At the PBEsol level, HfAg2Rb2Se4 (#21) (keeping the Rb2Ag2HfS4 lattice) shows an isotropic shear modulus μ (Hill approximation) of 17.60 GPa, an E_VRH of 46.09 GPa, a Poisson's ratio (Voigt–Reuss–Hill average) of 0.309, a vL (polycrystal) of 3.216 km/s and a S-wave velocity of the polycrystalline material of 1.690 km/s.
According to MACE-MPA-0 (machine-learned potential), Co3ZrTi2 (#123) has a heat of formation of -0.37 eV atom⁻¹.
At the PET-OMat-S (machine-learned potential) level, AgCo2RhSc4 (#166) shows a minimum optical phonon frequency ω_min at the Γ point (imaginary modes negative) of 85.09 cm-1.
According to rVV10, NbW3Se7Te (P3m1) (+3% uniaxial strain along [1-100]) has a mean atomic volume of 22.7 Å^3/atom.